DFT results

r2SCAN+rVV10 gives the reaction SiH3CH3(g) + H* → SiH2CH3* + H2(g) (exchange with a surface group; the two bonds swap partners) at a surface Sn atom next to Ge on H-covered Ge(001)-2×1 (A = 2.56 nm² per surface cell) a Si-Sn distance at the transition state (a bond that the reaction forms) of 3.25 Å, a H-H distance at the transition state (a bond that the reaction forms) of 0.88 Å, a Si-H distance at the transition state (a bond that the reaction breaks) of 1.76 Å, a Sn-H distance at the transition state (a bond that the reaction breaks) of 2.32 Å and a lower bound on the transition state's imaginary frequency of 713 cm-1.